PET-OMat predicts that GdPt2Si (Pnma) (temperature: 1200) has a mean linear thermal expansion from 300 K to 1200 K in dynamics under a universal potential of 15.1 10⁻⁶/K and a largest less least expansion among the cell's axes, from 300 K to 1200 K, in dynamics under a universal potential of 11.4 10⁻⁶/K.